compound  system  method  remark  energy required to break the bond at T = 0 K [eV]
removal of one chlorine atom from an isolated HfCl3(NC4H8) molecule to leave HfCl2(NC4H8)  ligand: pyrrolidino  B2GP-PLYP-D3(BJ)//ωB97X-D3(BJ)  not checked against measurements  5.36
gas-phase reaction Co(allyl) → Co + allyl  -  ωB97M-V//ωB97X-D3(BJ)  not checked against measurements  1.96
the gas-phase dissociation CH2Br → CHBr + H  -  ωB97M-V//ωB97X-D3(BJ)  not checked against measurements; a ground state's spin is unsure  4.34
SnF4(C2H4)(g) dissociating to SnF4(g) and C2H4(g)  -  ωB97M-V//ωB97X-D3(BJ)  not checked against measurements  0.36
removal of one bromine atom from an isolated RuOBr4 molecule to leave RuOBr3  -  PBE0-D3(BJ)//ωB97X-D3(BJ)  not checked against measurements  1.12
gas-phase dissociation SiMe(OEt)2 → SiMe(OEt) + OEt  -  r2SCAN-D4//ωB97X-D3(BJ)  not checked against measurements; a structure keeps a stray imaginary mode  3.38
the gas-phase dissociation MoOS2 → MoS2 + O  -  ωB97M-V//ωB97X-D3(BJ)  not checked against measurements  5.65
gas-phase dissociation BHMeCl → BMeCl + H  -  CCSD(T)//ωB97X-D3(BJ)  not checked against measurements  4.43
the gas-phase dissociation Mo(EtCp)(CO)2(NO) → Mo(EtCp)(CO)(NO) + CO  -  r2SCAN-D4//ωB97X-D3(BJ)  not checked against measurements  2.41
the gas-phase dissociation GaMe(O2CH) → GaMe + O2CH  -  CCSD(T)//ωB97X-D3(BJ)  not checked against measurements  3.26
gas-phase dissociation Ru(EtCp)Et → Ru(EtCp) + C2H5  -  ωB97M-V//ωB97X-D3(BJ)  not checked against measurements  3.13
MoCl5(OH)(g) dissociating to MoCl5(g) and OH(g)  -  r2SCAN-D4//ωB97X-D3(BJ)  not checked against measurements  2.22
the gas-phase dissociation WHF → WF + H  -  ωB97M-V//ωB97X-D3(BJ)  not checked against measurements  3.13
removal of one fluorine atom from an isolated SiF3(NH3) molecule to leave SiF2(NH3)  -  CCSD(T)//ωB97X-D3(BJ)  not checked against measurements  4.28
the gas-phase dissociation SiOI2 → SiOI + I  -  CCSD(T)//ωB97X-D3(BJ)  not checked against measurements  2.64
gas-phase dissociation 1-C4H8 → CH3CH2CHCH + H  parent molecule: 1-butene  B2GP-PLYP-D3(BJ)//ωB97X-D3(BJ)  not checked against measurements  4.66
TaCl4(OAc)(g) dissociating to TaCl4(g) and OAc(g)  -  PBE0-D3(BJ)//ωB97X-D3(BJ)  not checked against measurements  4.13
Si(O)H(OH)(g) dissociating to Si(O)H(g) and OH(g)  -  r2SCAN-D4//ωB97X-D3(BJ)  not checked against measurements  5.21
removal of one chlorine atom from an isolated MoF5Cl molecule to leave MoF5  -  r2SCAN-D4//ωB97X-D3(BJ)  not checked against measurements  2.53
the gas-phase dissociation AlH(NMe2)2 → AlH(NMe2) + NMe2  -  PBE0-D3(BJ)//ωB97X-D3(BJ)  not checked against measurements  3.68
gas-phase dissociation Si(iBu)Cl2 → Si(iBu)Cl + Cl  -  ωB97M-V//ωB97X-D3(BJ)  not checked against measurements  3.29
the gas-phase dissociation GaH(OMe)2 → Ga(OMe)2 + H  -  PBE0-D3(BJ)//ωB97X-D3(BJ)  not checked against measurements  3.23
the gas-phase dissociation TiCl3(NCO) → TiCl3 + NCO  -  ωB97M-V//ωB97X-D3(BJ)  not checked against measurements  3.75
GaH2(AsH3)(g) dissociating to GaH2(g) and AsH3(g)  -  CCSD(T)//ωB97X-D3(BJ)  not checked against measurements  0.34